Computed values

With r2SCAN meta-GGA, we obtain for trigonal Bi2O7Ti2(01-14) (space group P3_1) a surface energy of 0.70 J/m2. Calculations on orthorhombic Ba6Ga2Mg2O30OsSr4Ta2W3 (space group Immm) with r2SCAN+U yield a formation energy of -2.92 eV/atom.